MgRuCuSi (space group F-43m) was studied in r²SCAN, where its formation energy equals -0.17 eV/atom.

Mo$_{5}$Nb$_{3}$ (space group #123) was studied in HSE06, where its density of states within about 0.2 eV of the Fermi level equals 0.403 states/eV per atom.

ZnIn$_{2}$HfO$_{6}$ (space group #146) was studied in MACE-MPA-0 (machine-learned potential), where its elastic constant C44 equals 42.62 GPa, its Poisson's ratio (Hill average) equals 0.343, its longitudinal speed of sound in a polycrystal equals 5.305 km/s, its transverse speed of sound in a polycrystal equals 2.593 km/s and its elastic Debye temperature equals 373.2 K.

Within r2SCAN+SOC, Sb$_{2}$Al$_{2}$N$_{3}$P (space group #156) is found to have a volume of 15.5 Å³/atom.

ScPdPtZn (space group #216) was studied in HSE06, where its density of states within about 0.2 eV of the Fermi level equals 0.416 states/eV per atom and its mean Fermi velocity equals 7.301 10⁵ m/s.

SrCuRuGe$_{2}$ (space group #119) was studied in PBEsol, where its volume equals 18.4 Å³/atom.

LaPtAl3 (space group I4mm) (on the lattice of SrPtAl3) was studied in PBEsol, where its resistivity from phonons at 300 K (in the basal plane) equals 26.42 μΩ cm, its resistivity from phonons at 300 K (along c) equals 38.00 μΩ cm, its electron-phonon coupling constant λ equals 0.472 and its electrons' mean free path at 300 K equals 6.031 nm.

KLa$_{2}$FeO$_{6}$ (space group #148) was studied in TPSSh, where its computed band gap equals 1.77 eV.

Within revPBE0, spinel ZnGa$_{2}$O$_{4}$ (at a pressure of 6 GPa) is found to have a computed band gap of 5.35 eV.

Within rev-vdW-DF2, As$_{3}$BN$_{4}$ (space group #215) (lattice parameters set to In$_{3}$BN$_{4}$ values) is found to have a density of states within about 0.2 eV of the Fermi level of 0.615 states/eV per atom.

LaZnAl (space group Imm2) (-2% biaxial strain in the (001) plane) was studied in PBEsol, where its lowest optical phonon at the zone centre (negative if imaginary) equals 65.53 cm⁻¹.

Zr$_{4}$GeC$_{2}$P (space group #187) was studied in PET-OMAD-S (machine-learned potential), where its formation energy equals -1.06 eV/atom.